Compound & Method & Remark & Upper-terrace diffusion barrier (hopping) [eV] & Step-edge diffusion barrier (hopping along the step's foot) [eV] & Hopping barrier for interlayer transport down the step, measured from the upper-edge site [eV] & Step-edge (Ehrlich–Schwoebel) barrier for interlayer hopping, descent saddle minus terrace saddle [eV] & Interlayer diffusion barrier by the exchange (push-out) mechanism, from the upper step edge [eV] & ΔE$_{ES}$ for the exchange mechanism, E$_{TS}$(descent) − E$_{TS}$(terrace) [eV] \\
\hline
single tungsten adatom at the B-type step edge, with its triangular microfacet, on rhenium (0001) & RPBE & the same calculation in r2SCAN+rVV10 missed its lab check on barriers & 0.378 & 0.426 & 1.514 & 1.152 & 0.859 & 0.498 \\
a single Mn adatom at an A step (with a square microfacet) of Al(111) & RPBE & the same calculation in r2SCAN+rVV10 missed its lab check on barriers; the adatom is metastable, as it's lower once it enters or rearranges the surface & 0.040 & 0.420 & 0.446 & 0.275 & 0.001 & -0.171 \\
single tantalum adatom at the B-type step edge, with its triangular microfacet, on ruthenium (0001) & PBEsol & the same calculation in r2SCAN+rVV10 missed its lab check on barriers & 0.515 & 0.684 & 0.752 & 0.436 & 0.571 & 0.254 \\
single molybdenum adatom at the B-type step edge, with its triangular microfacet, on osmium (0001) & r2SCAN+rVV10 & this method missed its lab check on barriers & 0.679 & 0.789 & 0.723 & 0.246 & 1.076 & 0.598 \\